First-principles data

| Crystal | Symmetry | System | Method | Result |
|---|---|---|---|---|
| HfZr2SnS8 | I-4 | P = 4 GPa | HSE06@PBE | calculated lowest direct band-gap energy E_dir 2.208 eV |
| HfZr3Si8 | Amm2 | with the lattice vectors of HfTi3Si8 | GGA-PBE | average nearest-neighbor distance ⟨dNN⟩ 2.513 Å; ⟨dNN⟩ (Zr site, 10-fold coordination) 2.705 Å |